{"formula": "a-In–Ga–Zn–O with cation ratio In:Ga:Zn = 1:3:6", "case": "Zn atom (bonded to 4 O; 2.33 Å from the defect) at interstitial H (charge +1; as a hydroxyl; nearest metals Zn at 2.3 Å, Zn at 2.4 Å, Ga at 2.5 Å, Zn at 2.6 Å and Ga at 2.7 Å)", "xc": "LAK on r²SCAN geometries", "remark": "such values missed their lab check; a learned potential made the glass", "quadrupole coupling C_Q of ⁶⁷Zn [MHz]": 17.0}
{"formula": "amorphous In-Ga-Zn oxide (In:Ga:Zn = 2:1:3)", "case": "Zn atom (bonded to 5 O; to 4 O without the defect; 2.19 Å from the defect) at an O vacancy (charge +2; the missing O was bonded to 2 Ga and 1 Zn; nearest metals Ga at 1.4 Å, Zn at 2.2 Å, Ga at 2.5 Å, Zn at 2.7 Å and Zn at 2.8 Å)", "xc": "HSE06 on r²SCAN geometries", "remark": "such values missed their lab check; a learned potential made the glass; includes a lasting rearrangement of the glass", "quadrupole coupling C_Q of ⁶⁷Zn [MHz]": 10.9}
{"formula": "amorphous indium-zinc oxide (1:5 In:Zn)", "case": "Zn atom (bonded to 3 O; 3.77 Å from the defect) at an O vacancy holding one H (charge +1; as H on metal; the missing O was bonded to 4 Zn; nearest metals Zn at 1.9 Å, Zn at 2.0 Å, Zn at 2.1 Å, Zn at 2.1 Å and Zn at 3.5 Å)", "xc": "LAK on r²SCAN geometries", "remark": "such values missed their lab check; a learned potential made the glass", "quadrupole coupling C_Q of ⁶⁷Zn [MHz]": 52.0}
{"formula": "amorphous gallium-zinc oxide (1:1 Ga:Zn)", "case": "Zn atom (bonded to 4 O; 3.88 Å from the defect) at an O vacancy with one H 3.9 Å away (charge -1; as H on metal; the missing O was bonded to 3 Ga; the metals nearest to the vacant site are Ga at 1.3 Å, Ga at 1.5 Å, Zn at 1.8 Å, Zn at 3.2 Å and Zn at 3.3 Å)", "xc": "r2SCAN", "remark": "such values missed their lab check; a learned potential made the glass; metals trap two of the electrons", "quadrupole coupling C_Q of ⁶⁷Zn [MHz]": 22.7, "field-gradient asymmetry η": 0.50}
{"formula": "amorphous In-Zn oxide (In:Zn = 1:1)", "case": "Zn atom (bonded to 4 O; 2.53 Å from the defect) at interstitial H (charge -1; as a hydroxyl; nearest metals Zn at 2.3 Å, Zn at 2.5 Å, In at 2.8 Å, Zn at 3.3 Å and In at 3.3 Å)", "xc": "HSE06 on r²SCAN geometries", "remark": "such values missed their lab check; a learned potential made the glass; it may ionize in a larger cell; metals trap two of the electrons, and in HSE06 such forms are almost never as stable as charge +1", "quadrupole coupling C_Q of ⁶⁷Zn [MHz]": 20.3}
{"formula": "a-In–Ga–Zn–O with cation ratio In:Ga:Zn = 1:1:2", "case": "Zn atom (neighbours O at 1.90, 1.95 and 2.08 Å; H at 1.61 Å; nearest metal In at 3.21 Å; 1.61 Å from the defect) at interstitial H (charge -1; as H on metal; nearest metals Zn at 1.6 Å, Ga at 1.8 Å, Zn at 2.9 Å, Ga at 3.0 Å and Ga at 3.3 Å)", "xc": "HSE06 on r²SCAN geometries", "remark": "such values missed their lab check; a learned potential made the glass; usually not the lowest form at this charge; includes a lasting rearrangement of the glass", "quadrupole coupling C_Q of ⁶⁷Zn [MHz]": 19.8, "field-gradient asymmetry η": 0.74}
{"formula": "amorphous indium-zinc oxide (1:2 In:Zn)", "case": "Zn atom (bonded to 4 O; 3.96 Å from the defect) at an O vacancy holding one H (charge -1; as H on metal; the missing O was bonded to 2 In and 2 Zn; nearest metals Zn at 1.9 Å, In at 1.9 Å, Zn at 2.4 Å, In at 2.6 Å and Zn at 3.0 Å)", "xc": "r2SCAN", "remark": "such values missed their lab check; a learned potential made the glass; it may ionize in a larger cell; metals trap two of the electrons, and in HSE06 such forms are almost never as stable as charge +1", "quadrupole coupling C_Q of ⁶⁷Zn [MHz]": 24.6, "field-gradient asymmetry η": 0.52}
{"formula": "amorphous Ga-Zn oxide (Ga:Zn = 2:1)", "case": "Zn atom (bonded to 4 O; 3.70 Å from the defect) at interstitial H (charge +1; as a hydroxyl; nearest metals Zn at 2.4 Å, Ga at 2.4 Å, Ga at 2.6 Å, Zn at 2.6 Å and Ga at 2.8 Å)", "xc": "LAK on r²SCAN geometries", "remark": "such values missed their lab check; a learned potential made the glass; includes a lasting rearrangement of the glass; the sign means little, as η is near 1", "quadrupole coupling C_Q of ⁶⁷Zn [MHz]": 22.7}
{"formula": "amorphous gallium-zinc oxide (1:5 Ga:Zn)", "case": "Zn atom (bonded to 4 O at 1.93 to 2.15 Å), defect-free quenched configuration #5", "xc": "r²SCAN with semicore states", "remark": "such values missed their lab check; a learned potential made the glass", "quadrupole coupling C_Q of ⁶⁷Zn [MHz]": 25.2}
{"formula": "amorphous indium-zinc oxide (1:3 In:Zn)", "case": "Zn atom (bonded to 4 O at 1.91 to 1.99 Å), defect-free quenched configuration #6", "xc": "r²SCAN with semicore states", "remark": "such values missed their lab check; a learned potential made the glass", "quadrupole coupling C_Q of ⁶⁷Zn [MHz]": 22.7}
{"formula": "a-In–Ga–Zn–O with cation ratio In:Ga:Zn = 5:1:6", "case": "Zn atom (bonded to 4 O; 2.30 Å from the defect) at an O vacancy with one H 3.3 Å away (charge -1; as H on metal; the missing O was bonded to 2 In and 2 Zn; the metals nearest to the vacant site are In at 1.6 Å, Zn at 1.8 Å, Zn at 2.0 Å, Zn at 2.3 Å and Zn at 3.6 Å)", "xc": "LAK on r²SCAN geometries", "remark": "such values missed their lab check; a learned potential made the glass; it may ionize in a larger cell; metals trap two of the electrons, and in HSE06 such forms are almost never as stable as charge +1; the sign means little, as η is near 1", "quadrupole coupling C_Q of ⁶⁷Zn [MHz]": 26.4}
{"formula": "a-In–Ga–Zn–O with cation ratio In:Ga:Zn = 2:1:2", "case": "Zn atom (bonded to 4 O; 3.71 Å from the defect) at an O vacancy holding one H (charge -1; as H on metal; the missing O was bonded to 1 In, 1 Ga and 1 Zn; nearest metals Ga at 1.5 Å, Zn at 1.9 Å, In at 2.0 Å, Zn at 3.4 Å and Zn at 3.7 Å)", "xc": "r2SCAN", "remark": "such values missed their lab check; a learned potential made the glass; it may ionize in a larger cell; metals trap two of the electrons, and in HSE06 such forms are almost never as stable as charge +1", "quadrupole coupling C_Q of ⁶⁷Zn [MHz]": 22.1, "field-gradient asymmetry η": 0.54}